At the r2SCAN meta-GGA level, an O vacancy with added 2 H near the interface of nitrided SiO2 on the polar faces of 4H-SiC (0.9 Å into the amorphous SiO2 from interface 1, the Si face, (0001), of 4H-SiC against nitrided SiO2) (remark: one site in one model; not checked against measurements) shows a binding energy (positive if bound) relative to 2 separate atoms of interstitial H 3.5 Å into the amorphous SiO2 (Fermi level at the VBM of 4H-SiC) of -1.85 eV, a binding energy (positive if bound) relative to 2 separate atoms of interstitial H 3.5 Å into the amorphous SiO2 (Fermi level at mid-gap of 4H-SiC) of 0.29 eV and a binding energy (positive if bound) relative to 2 separate atoms of interstitial H 3.5 Å into the amorphous SiO2 (Fermi level at the CBM of 4H-SiC) of 2.21 eV.